Compound & Symmetry & Method & Interband ε2 (3 eV) & Interband ε2 (5 eV) \\
\hline
Zr$_{4}$Ni$_{2}$In$_{5}$ & P2/m & r²SCAN & 17 & 11 \\
ScZr$_{5}$Zn$_{4}$ & P4/mmm & r²SCAN & 14 & 7.4 \\